Compound; Symmetry; Method; Result
hexagonal La5RuPb3; P63/mcm, hexagonal; DFT (r2SCAN); "Bader partial charge averaged over La sites 1.30 e; Bader partial charge averaged over Ru sites -1.60 e; Bader partial charge averaged over Pb sites -1.63 e"
monoclinic CaCrP4O12; C2/c, monoclinic; r2SCAN+U; "shortest P–O bond length 1.47 Å; shortest Cr–O bond length 2.02 Å; shortest Ca–O bond length 2.24 Å"
Rb2SrCaAs2; P-4m2; r2SCAN+SOC; "spin splitting of the valence band 0.00 meV; CB spin splitting 0.00 meV"
triclinic C5H14Cl4N3Sb; P-1, triclinic; r2SCAN+rVV10; "EFG Vzz (Sb) -17.5 ×10²¹ V/m²; ηQ(Sb) 0.12; Sb quadrupolar coupling magnitude 229 MHz; frequency of the uppermost Sb NQR line 68.6 MHz"
monoclinic Cs2CdFe3F12; C2/m, monoclinic; hybrid DFT (HSE06); calculated band gap Eg 1.28 eV
VMnPtGa; F-43m; DFT (r2SCAN); "average Bader volume of V 11.3 Å^3; average Bader volume of Mn 11.5 Å^3; average Bader volume of Pt 21.6 Å^3; average Bader volume of Ga 13.1 Å^3"
orthorhombic C10H14N4O4S; Fdd2, orthorhombic; DFT (r2SCAN); electronic band gap at the r2SCAN level without SOC 3.28 eV
tetragonal BaRhAgSn2; I-4m2, tetragonal; DFT (r2SCAN); "wavelength of the reflectance dip 600 nm; reflectance at the dip 36 %"